InGa5N6 [Pm], C dopant on a N site (site 6 of 6), with 8.33% carbon / GGA-PBE (remark: doubtful) / net magnetic moment of the simulation cell (spin only) 0.126 μ_B / highest spin magnetic moment among all atomic sites 0.027 μ_B
NaAlSi [P4/nmm], (100)-oriented surface, t_film = 4.1 Å / PBE+D3(BJ) (remark: doubtful: it includes the strain energy of another functional's geometry) / surface energy per unit area 0.9 J/m²